Calculated properties

When the band of the O-H stretch of OH bonded to three Mg (4 modes per cell) at the reacting site before the step O-H* + SiMe3(NMe2) → O-SiMe3* + HNMe2 on hydroxylated MgO(111), with 13.1 bridging OH per nm² (lateral cell size 0.9 nm²) is calculated with r2SCAN+rVV10 (remark: not checked against measurements), the absolute IR intensity A per cell (E-field perpendicular to the surface) is 8.7 km/mol.

When Li₂CuSn [F-43m, cubic] (relaxed using the r2SCAN functional) is calculated with DFT-PBEsol, the mean Fermi velocity vF is 10.2 ×10⁵ m/s.

We ran RPBE ΔSCF on r2SCAN+rVV10 geometries on a C atom (bonded to H, 2 C and Mg; one of 4 alike) of intact adsorbed MgCp2 on clean Ir(111) surface (surface coverage 0.98 nm⁻²) (remark: not checked against measurements; partly dissociated, with a bond stretched by over 18%; a charge-transfer final state, so the main line may lie higher) and found that its core-level C 1s binding-energy shift (relative to C bonded to H, 2 C and Mg in gaseous MgCp2, after adding the adsorbate-free surface's work function) is -0.31 eV.

We ran DFT-HSE06 on F on O's site in amorphous InGaZnO4 (cooled at 3 K/ps) (at an O site originally bonded to Ga at 1.84 Å, Ga at 1.86 Å, In at 2.20 Å) (remark: a learned potential made the glass; not checked against measurements; one site in one model) and found that its ΔE_rxn of O vacancy filling (½F₂ reference, charge 0 → +1, EF = EC, negative when favored) is -4.10 eV and its ΔE_rxn of O vacancy filling (½F₂ reference, charge +2 → +1, EF = EC, negative when favored) is -5.94 eV.

When the dissociative (e,2e) ionization of gas-phase SnH₃(SH) to SH⁺ and neutral SnH₃ is calculated with PBE0-D3(BJ)//ωB97X-D3(BJ) (remark: not checked against measurements), the thermodynamic energy threshold E_thr at 0 K is 13.43 eV.

We ran B2GP-PLYP-D3(BJ)//ωB97X-D3(BJ) on the gas-phase dissociation TiCpBr → TiBr + Cp (remark: not checked against measurements) and found that its energy required to break the bond at T = 0 K is 4.74 eV.

We ran CCSD(T)-corrected RPA+rSE//r2SCAN+rVV10 on SiMe3Cl adsorbed on Si(100)-(2×1), with one H on each dimer atom (non-dissociative adsorption, θ = 0.85 nm⁻²) (remark: not checked against measurements) and found that its adsorption energy (negative if bound) is -0.30 eV.

When the reaction Si-Si + H2O → Si-OH + H-Si of one molecule with one Si-Si bond in hydrogenated amorphous silicon carbide (SiC:H) with 42% H (modelled as Si40C44H60) (at one 2.41 Å bond picked as typical, with the attacked Si bonded to 3 C and 1 Si, and the leaving Si to 3 C and 1 Si at angles of 100°, 104° and 118° to the bond, in the product) is calculated with r2SCAN+rVV10 (remark: the glass is a bond-switching model), the q_Bader(attacked Si) is 2.81 e, the net atomic charge of the leaving Si from Bader analysis is 2.73 e, the net atomic charge of the molecule's O from Bader analysis is -1.43 e and the Bader charge on the transferred H atom is -0.68 e.

We ran HSE06 ΔSCF on r2SCAN+rVV10 geometries on a C atom (in a molecule with no bond to the surface; bonded to H and 2 C; one of 5 alike) of intact adsorbed aniline on amorphous SiO2 with 4.1 OH per nm² (coverage 0.69 per nm²) (remark: not checked against measurements; one small patch, and a learned potential made the glass; the surface is metastable, as it has a lower form) and found that its core-level C 1s binding-energy shift (relative to C bonded to H and 2 C in gaseous aniline, 1.39 and 1.39 Å from its heavy neighbours) is -0.11 eV.

When the point defect Ti_Al in Al₂Ti [Cmmm, orthorhombic] (Al at 4j, with b > a) is calculated with PBEsol + dilute-defect thermodynamics (remark: not checked against measurements), the effective E_f of the defect in stoichiometric material at low T is 1.29 eV.

When gaseous ZnMeF (name: fluoro(methyl)zinc) is calculated with r2SCAN-D4//ωB97X-D3(BJ) (remark: not checked against measurements), the IP_ad is 10.58 eV.

When one Pd atom on free-standing graphene with a single C vacancy under 2% biaxial tensile strain (at the first-order saddle point of the penetration path) is calculated with r2SCAN+rVV10, the perpendicular distance from the mid-plane of the sheet is 0.02 Å, the net atomic charge of Pd from Bader analysis is 0.33 e, the Hirshfeld magnetic moment of Pd is 0.00 μ_B, the net magnetic moment (spin) is 0 μ_B, the minimum Pd–C distance is 1.80 Å and the deformation energy, E_def, of the 2D sheet is 1.39 eV.